Simulation summary

V substituting for Y (site 1 of 2) in cubic Y2O3 (Ia-3) (1 in 16) was studied in LAK (remark: doubtful: it includes the strain energy of another functional's geometry), where its substitution energy E_sub equals 3.96 eV. Within GAM, Ti_Nb in Mo3Nb2Ta (No. 123) (substitution level 1/8) (remark: doubtful: it includes the strain energy of another functional's geometry) is found to have a substitution energy E_sub of 0.30 eV. Within GAM, Ga_Fe in FeNZr3 (No. 63) (substitution level 1/6) (remark: doubtful: it includes the strain energy of another functional's geometry) is found to have a substitution energy E_sub of -1.91 eV. Cd_Al (next to 5 Al and 6 Cu) in eta2-AlCu (substitution level 1/15) was studied in SevenNet-l3i5 (machine-learned potential), where its substitution energy E_sub equals 0.45 eV. Within DFT-HSE06, Pb_Bi in BiCuPd6 (No. 123) (substitution level 1/4) (remark: doubtful: it includes the strain energy of another functional's geometry) is found to have a substitution energy E_sub of 0.08 eV. Within DFT-PBEsol, Ag_Cu (site 2 of 2) in CuTa2O6 (copper(II) tantalate) (No. 71) (substitution level 1/4) (remark: doubtful: the cell isn't fully relaxed) is found to have a substitution energy E_sub of 1.14 eV. Sn_Ge in CdGeRb2 (No. 63) (substitution level 1/8) was studied in DFT-PBEsol, where its substitution energy E_sub equals -0.30 eV. Within WC, Al_Zn (site 1 of 2) in MgRh4TiZn2 (No. 123) (substitution level 1/8) (remark: doubtful: it includes the strain energy of another functional's geometry) is found to have a substitution energy E_sub of -1.61 eV.